Q: What does PBE give for Si replacing As in CuPt-type GaAs0.5Sb0.5 (1 in 7)?
A: The DOS within ~0.4 eV of E_F is 0.128 states/eV per atom.

Task: estimate the LDA result for ordered Na0.5Li0.5Sr3IrO6 (R32).
Answer: DOS within ~0.4 eV of E_F 0.504 states/eV per atom, spin polarization near E_F -22.74 % and maximum site-projected spin moment 0.667 μ_B

Task: estimate the rev-vdW-DF2 result for Bi replacing Te (site 2 of 4) in ordered Zr0.5Ti0.5PtTe4 (P2/m) (12.5% Bi).
Answer: DOS within ~0.4 eV of E_F 0.499 states/eV per atom

Q: What does LDA give for a neutral Ta vacancy in ordered Ta0.5Nb0.5Te2 (P-6m2) (24-atom cell)?
A: The DOS within ~0.4 eV of E_F is 0.625 states/eV per atom.

Q: What does r²SCAN+rVV10 give for Sb replacing Mo in TaMoS2Se2 (P-6m2) (under -3% of biaxial strain in the (0001) plane (on the ordered crystal's own axes), 1 in 4) (remark: doubtful)?
A: The DOS within ~0.4 eV of E_F is 0.547 states/eV per atom.

Task: estimate the PBEsol result for Si replacing Al (next to 8 Al and 4 Ta) in Ta3Al5 (P4/mmm) (20% Si).
Answer: DOS within ~0.4 eV of E_F 0.500 states/eV per atom

Task: estimate the PBE result for Cs2TaCl6 (Fm-3m) (remark: doubtful: the average over energy may be far from the value at the Fermi level itself, and can even change the other way).
Answer: DOS within ~0.4 eV of E_F 0.563 states/eV per atom

Task: estimate the LDA result for MoSi2 (Fmmm).
Answer: DOS within ~0.4 eV of E_F 0.130 states/eV per atom

Task: estimate the PBE result for a neutral Ti-on-Hf antisite in ordered Hf0.5Ti0.5Si2 (F222) (36-atom cell).
Answer: DOS within ~0.4 eV of E_F 0.340 states/eV per atom

Task: estimate the WC result for Al replacing Ge in W3Ge2Si4 (I4/mmm) (25% Al) (remark: doubtful).
Answer: DOS within ~0.4 eV of E_F 0.226 states/eV per atom

Task: estimate the PBEsol result for a substitutional B dopant in 2H-Ag (1 in 36).
Answer: DOS within ~0.4 eV of E_F 0.286 states/eV per atom

Task: estimate the RPBE result for a neutral H interstitial in WMo (Cmme) (36-atom cell).
Answer: DOS within ~0.4 eV of E_F 0.539 states/eV per atom